First-principles data

compound & case & method & highest sum of Hirshfeld atomic spin populations over one dimethylamido ligand & Hirshfeld spin population on the SMe ligand \\
\hline
gaseous Ti(NMe2)3(SMe)⁺ & doublet, cation of: tris(dimethylamido)(methanethiolato)titanium & ωB97X-D3(BJ) & 0.90 & 0.03 \\